Simulation summary

Hg<sub>4</sub>Mg<sub>4</sub>RbCsAs<sub>6</sub> (space group No. 69) by HSE => energy of formation -0.45 eV per atom
Mn-Pt-Ni compound MnPt<sub>4</sub>Ni<sub>5</sub> (space group No. 83), (101) face, 9.2 Å thick by HSE => work function 4.46 eV
MgCd<sub>5</sub>Te<sub>6</sub> (magnesium cadmium telluride) (space group No. 115), antimony dopant on a tellurium site (site 1 of 3), 1 of 12 replaced by GGA-PBEsol (remark: doubtful) => net spin moment of the cell 0.334 μB, largest spin moment on one atom 0.095 μB
TiRhAs (titanium rhodium arsenide) (space group No. 216), (110) face, 4.1 Å thick by r²SCAN => surface energy 1.76 J/m²
Fe-Pd-Mn-Co compound Fe<sub>2</sub>PdMnCo<sub>5</sub> (space group No. 8) by GGA-PBEsol (remark: doubtful) => mean distance from Mn to its 12 nearest neighbours 2.473 Å, mean distance from Co to its 12 nearest neighbours 2.495 Å
Sr<sub>2</sub>HfS<sub>4</sub> (strontium hafnium sulfide) (space group No. 55), (100) face, 7.3 Å thick by optPBE-vdW (remark: doubtful: it includes the strain energy of another functional's geometry) => surface energy 0.98 J/m²
Zr-Sn compound Zr<sub>2</sub>Sn (space group No. 129), gallium dopant on a tin site, 1 of 8 replaced by r²SCAN => density of states within about 0.4 eV of the Fermi level 0.787 states/eV per atom
LaY2In3 (space group P4/mmm), Hg substituting for In (14-fold site), 1 in 12 by GGA-PBEsol => substitution energy -0.12 eV